Computed values

## SrCdZnP2 (space group P21/m)
DD-r2SCANH with spin-orbit coupling results
excess of the least direct gap over the band gap by DD-r2SCANH: 0.00 eV

## Ac3AlO6 (space group Cmc21)
DD-r2SCANH with spin-orbit coupling results
excess of the least direct gap over the band gap by DD-r2SCANH: 0.00 eV

## CsCuMoSe4 (space group I-4, tetragonal)
DD-r2SCANH with spin-orbit coupling results
excess of the least direct gap over the band gap by DD-r2SCANH: 0.33 eV

## CsAu(IO3)4 (space group C2, monoclinic)
DD-r2SCANH with spin-orbit coupling results
excess of the least direct gap over the band gap by DD-r2SCANH: 0.03 eV

## LaTaF8 (space group P-4, tetragonal)
DD-r2SCANH with spin-orbit coupling results
excess of the least direct gap over the band gap by DD-r2SCANH: 0.06 eV

## Tl3VO4 (space group P6_3, hexagonal)
DD-r2SCANH with spin-orbit coupling results
excess of the least direct gap over the band gap by DD-r2SCANH: 0.38 eV

## BiMgO(BO3) (space group Pnma, orthorhombic)
DD-r2SCANH with spin-orbit coupling results
excess of the least direct gap over the band gap by DD-r2SCANH: 0.14 eV

## CsIBr2 (space group R-3m, rhombohedral)
DD-r2SCANH with spin-orbit coupling results
excess of the least direct gap over the band gap by DD-r2SCANH: 0.29 eV

## CdAlSbTe (space group Pmn2_1, orthorhombic)
DD-r2SCANH with spin-orbit coupling results
excess of the least direct gap over the band gap by DD-r2SCANH: 0.00 eV

## La2MgSnO6 (space group R-3, rhombohedral)
DD-r2SCANH with spin-orbit coupling results
excess of the least direct gap over the band gap by DD-r2SCANH: 0.11 eV

## RhAsTe (space group P213)
DD-r2SCANH with spin-orbit coupling results
excess of the least direct gap over the band gap by DD-r2SCANH: 0.38 eV

## BeF6 (space group I4/mmm)
DD-r2SCANH results
excess of the least direct gap over the band gap by DD-r2SCANH: 0.68 eV

## Cs2NaBiBr6 (space group Fm-3m, cubic)
DD-r2SCANH with spin-orbit coupling results
excess of the least direct gap over the band gap by DD-r2SCANH: 0.31 eV

## ordered Sn0.5Ge0.5F2 (space group C222_1, orthorhombic)
DD-r2SCANH with spin-orbit coupling results
excess of the least direct gap over the band gap by DD-r2SCANH: 0.59 eV

## Ca2AlTaO6 (space group R-3, rhombohedral)
DD-r2SCANH with spin-orbit coupling results
excess of the least direct gap over the band gap by DD-r2SCANH: 0.11 eV

## Ta2NbN3S3 (space group P-1, triclinic)
DD-r2SCANH with spin-orbit coupling results
excess of the least direct gap over the band gap by DD-r2SCANH: 0.00 eV